With DFT (PBEsol), we obtain for Ce incorporated on the Ba sublattice (CeBa) in Ba₂LaTaO₆ (No. 148) (12.5% Ce) a lattice constant a of 6.120 Å, a lattice constant c of 14.55 Å, a mean distance from the doped site to its 3 nearest neighbours of 2.465 Å and a change in volume per atom of -0.759 %.

With r2SCAN meta-GGA, we obtain for Sn substituting for Al in NiAs-type AlAs (P63/mmc) (1 in 18) a lattice constant a of 3.773 Å, a lattice constant c of 5.977 Å, a mean distance from the doped site to its 6 nearest neighbours of 2.738 Å and a change in volume per atom of 1.881 %.